## H2O adsorbed on Ru(10-15) precovered with 0.6 cymene per nm², 1.69 nm² cell, cymene: p-cymene
r2SCAN+rVV10//rev-vdW-DF2 results
remark: the same calculation in rev-vdW-DF2 missed its lab check on clean surfaces; the search may have missed a lower arrangement of the layer
adsorption energy, with more negative values meaning stronger binding: -0.93 eV

## single adatom of Ir at a step of type A (square microfacet) on Re(0001)
transition-state theory on PBEsol with r2SCAN+rVV10's prefactor results
remark: the same calculation in r2SCAN+rVV10 missed its lab check on barriers
rate constant k(25 °C) per path for hops along the step's lower edge: 7.7e-12 s⁻¹
rate constant k(100 °C) per path for hops along the step's lower edge: 4.5e-07 s⁻¹
rate constant k(250 °C) per path for hops along the step's lower edge: 0.12 s⁻¹
rate constant k(400 °C) per path for hops along the step's lower edge: 120 s⁻¹

## decomposition of adsorbed HCOOH to adsorbed HCO and adsorbed OH on Mo(321) with 5.4 preadsorbed I atoms per nm², lateral cell area: 1.11 nm²
harmonic transition-state theory on r2SCAN+rVV10//rev-vdW-DF2 results
remark: the same calculation in rev-vdW-DF2 missed its lab check on clean surfaces' barriers; the layer rearranges into a higher form than its reference, and a lower one may exist
log10(k_f/s⁻¹) at 200 °C: 9.0
log10(k_f/s⁻¹) at 300 °C: 9.7
log10(k_f/s⁻¹) at 400 °C: 10.2
log10(k_rev/s⁻¹) at 300 °C, per site at unit coverages: -4.3

## five-coordinate site of α-AlF3(01-12), ligand transfer F* + AlCl(CH3)2 → CH3* + AlFCl(CH3), which hands CH3 to a top Al atom (originally bonded to 5 F), A = 1.92 nm² per surface cell
rev-vdW-DF2//r2SCAN+rVV10 results
remark: not checked against measurements
energy of the deepest minimum found relative to the separated reactants: -1.84 eV
energy change from the most tightly bound state found to the separated products: 2.64 eV

## amorphous oxide with a metal composition of In:Ga:Zn = 3:1:1, O atom (bonded to 2 In and 2 Zn; 3.03 Å from the defect) at an O vacancy holding one H (charge +1; as H on metal; the missing O was bonded to 2 In and 2 Zn; nearest metals Zn at 1.5 Å, In at 2.2 Å, In at 2.3 Å, Zn at 2.3 Å and Zn at 3.4 Å)
DFT (r2SCAN) results
remark: not checked against measurements; a learned potential made the glass; without the cell's charged background, about 0.2 eV higher per unit of positive charge; with the core hole its sign may differ
initial-state O 1s core-level shift (CLS) from the mean O binding energy in the defect-free film: -0.13 eV
initial-state ΔBE(O 1s) vs. the same atom without the defect: -0.37 eV

## tetragonal (P42/nmc) ZrO2 with Zn on 6.25% of the cation sites and W on 6.25% of the cation sites, stress-free, one quasi-random Zr28Zn2W2O64 cell
r2SCAN+rVV10 results
remark: not checked against measurements; the tetragonal cell is distorted, and is tetragonal only on average
B_H: 175 GPa
shear modulus G (VRH): 54 GPa

## bare bixbyite In2O3(111) surface, ligand transfer O* + SOF2 → O-SOF* + F*, which hands F to a top In atom (originally bonded to 5 O), A = 1.78 nm² per surface cell
HSE06-D3(BJ)//r2SCAN+rVV10 results
remark: not checked against measurements; a higher saddle may lie on the way
relative energy of the transition state, with the separated reactants as zero: 0.01 eV
reverse activation barrier, E_a,rev: 0.94 eV

## clean Si(001)-2×1, band of the skeletal bend at C bonded to four Si (mixed with the motion of the slab's own bonds; symmetric Si-C stretch of C bonded to four Si; one mode per cell) at the reacting site after the step Si2H6(g) → Si2H5* + H* (at the two atoms of one dimer (bare Si and bare C)), 2.4 nm² cell
DFT-PBEsol results
remark: not checked against measurements; the product may have lower forms; rough, from few k-points
IR intensity per cell summed over both in-plane directions: 390 km/mol